DFT results

Compound, Space group, Method, Volume [Å³/atom]
YScS2, P4/mmm, mBEEF, 19.7